rhombohedral RuNiSi4 [R-3m] / GGA-PBEsol / density of states within about 0.2 eV of the Fermi energy: 0.348 states/eV per atom
antifluorite potassium oxide, +0.8% strain applied along the [111] axis / GGA-PBEsol / total (electronic + ionic) dielectric constant: 8.7; vs measured: unstrained K2O (Fm-3m): static permittivity 16 (at 450 MHz)
Al4Sb3P [P-43m], +1% uniaxial strain along [111] / GGA-PBEsol / V/N: 27.0 Å³/atom
rhombohedral MnRu4 [R-3m] / LDA (VWN) / density of states within about 0.2 eV of the Fermi energy: 1.196 states/eV per atom
monoclinic ScInSi2O7 [C2/c] / r²SCAN+rVV10 (remark: doubtful: it includes the strain energy of another functional's geometry) / formation energy from the elements: -3.05 eV/atom
monoclinic CaMgCl4 [C2/m] / PBE+D3(BJ) / lattice parameter a: 13.36 Å / cell length b: 3.836 Å / c-axis length: 6.706 Å / D_calc: 2.296 g/cm3 / mean NN distance: 2.552 Å / β (conventional cell): 119.8 °
tetragonal Ni2MnGa [I4/mmm], -1.5% strain applied along the [100] axis / GGA-PBEsol / c-axis length: 6.734 Å / D_calc: 8.697 g/cm3 / mean NN distance: 2.491 Å / smallest first-neighbour distance of nickel: 2.490 Å / longest Ni bond length in the first coordination shell: 2.620 Å / mean transverse strain ε_trans: 0.581 %; vs measured: unstrained Ni2MnGa (L2_1, Fm-3m): density 8.22 g/cm³ (single crystal, X-ray density from cell with a = 5.805 A, X-ray diffraction); unstrained Ni2MnGa (non-modulated tetragonal martensite, I4/mmm): a = 3.852, c = 6.58 Å
tetragonal Pb3Zr2Se7 [I4/mmm] / GGA-PBE (remark: doubtful: it includes the strain energy of another functional's geometry) / formation energy from the elements: -0.69 eV/atom
tetragonal Pb3Cd3S2Se4 [P4mm] / HSEsol / calculated band-gap energy: 0.16 eV
trigonal Zn6S2Se3Te [P3m1] / MACE-MPA-0 (machine-learned potential) / formation energy from the elements: -0.68 eV/atom
Ge3Si3N8 [Pm] / HSE06@PBE / calculated band-gap energy: 4.85 eV
monoclinic Ag3In4Sn [Pm], +2% strain applied along the [001] axis / MACE-MPA-0 (machine-learned potential) / energy difference ΔE with respect to the unstrained lattice: 0.534 meV/atom / tension-positive uniaxial stress: 0.366 GPa
trigonal ordered CuCl0.5I0.5 [P3m1] / GFN1-xTB (tight binding) / directionally averaged hole effective mass (harmonic mean): 1.160 m₀ / isotropic shear modulus μ (Hill approximation): 14.76 GPa / polycrystalline Young's modulus (Hill): 40.53 GPa / elastic modulus C11: 75.85 GPa / elastic modulus C12: 42.83 GPa
rock-salt silver bromide [Fm-3m], P = 1 GPa / PBE0 / calculated minimum vertical band gap: 4.354 eV; vs measured: AgBr (phase not stated) at ambient pressure: smallest direct gap 4.44 eV (4.2 K, exciton peak plus binding energy, optical absorption)
orthorhombic tantalum pentoxide [Pmmn] / HSE06@PBE / calculated band-gap energy: 3.99 eV; vs measured: Ta2O5 (phase not stated): band gap 4.0 eV (approximate)
Ca5Cl2Br8 [P4/n] / GGA-PBE / V/N: 28.6 Å³/atom
orthorhombic hafnium silicate [Cmmm], P = 5 GPa / GGA-PBEsol / lattice parameter a: 6.292 Å / cell length b: 6.454 Å / c-axis length: 2.929 Å / D_calc: 7.554 g/cm3 / mean NN distance: 1.836 Å / average distance from the Hf site to its 6 nearest neighbors: 2.037 Å; vs measured: HfSiO4 (hafnon, zircon type, I41/amd) at ambient pressure: density 7 g/cm³
Ga3Se2S, 2D sheet, biaxial in-plane strain ε = +1.5% / HSE06@PBE / CBM depth below vacuum: 3.96 eV
trigonal MnFe2Ni9 [P-3m1], under biaxial strain of +1.5% in the (0001) plane / MEAM (force field) / energy difference ΔE with respect to the unstrained lattice: 5.151 meV/atom / direction-averaged in-plane stress σip (positive for tension): 4.699 GPa
orthorhombic GeSc2Se2Te2 [Imm2] / GGA-PBEsol (remark: doubtful: the gap is so narrow that the bands may be inverted) / electron effective mass m*: 0.39 m₀
trigonal CrMnSe2 [P-3m1], P = 10 GPa / r²SCAN (remark: not the ground state) / total magnetic moment per atom: 1.87 μB/atom
tetragonal Ga2BiSe4 [P4/nnc] / SevenNet-l3i5 (machine-learned potential) / V/N: 29.0 Å³/atom
In2Te3 [Cc] / HSE06@PBE / calculated band-gap energy: 1.14 eV; vs measured: In2Te3 (F-43m): band gap 1.2 eV
HfTiS4, sheet, +3% biaxial strain in its plane / vdW-DF-cx / energy difference ΔE with respect to the unstrained lattice: 19.62 meV/atom / average in-plane stress (tensile positive): 2.787 N/m